Calculated properties

Crystal & Symmetry & Case & observed & Theory & Theoretical smallest direct gap [eV] & Energy relative to the unstrained cell [meV/atom] & Mean in-plane stress, positive in tension [GPa] \\
\hline
Ca3N2 & P-3m1, trigonal & -1.2% biaxial strain in the (10-10) plane & unstrained Ca3N2 (α, anti-bixbyite, Ia-3): band gap 1.55 eV & HSE06 & 2.961 & 0.765 & -0.558 \\